PBEsol at r²SCAN's lattice gives the Sc–N complex (Sc(Hf)–N(O)) in HfZrO₄ in #7 (polar orthorhombic phase, Hf and Zr in alternate (001) planes, charge +3, at a 3-fold site of O, C1 symmetry) a mean separation of the defect's nitrogen atom from 2 neighbouring oxygen atoms of 1.358 Å.